Simulation summary

HSE gives Ba2Se2S (space group I41md) a calculated bandgap of 1.56 eV.
HSE gives GaGe14VO32 (space group Cm) a calculated bandgap of 1.89 eV.
GW (G₀W₀@r2SCAN) predicts that Ag3NbSe4 (space group P-43m) (start: r²SCAN) has a calculated bandgap of 2.47 eV.
HSE gives KPSn (space group P6₃mc, No. 186) a calculated bandgap of 1.46 eV.
r2SCAN+rVV10 gives AlF₆La (space group R-3, No. 148) a calculated bandgap of 6.25 eV.
When CuAlS2 (chalcopyrite, I-42d) is measured, the band gap is 3.49 eV. HSE gives CuAu-ordered copper aluminum sulfide a calculated bandgap of 2.76 eV.
r2SCAN+rVV10 predicts that CeHO₃Rb (space group Pmma, No. 51) has a calculated bandgap of 2.21 eV.
r²SCAN predicts that AmO (space group P63mc) has a calculated bandgap of 0.00 eV.